Computed values

Q: What does PBEsol+D3(BJ) give for a P-on-Te substitution (next to 3 Sb) in BiSb3S3Te3 (R3m) (8.33% P substitution)?
A: The calculated largest energy gap near the Fermi level is 0.201 eV and the calculated occupied-unoccupied gap is 0.000 eV.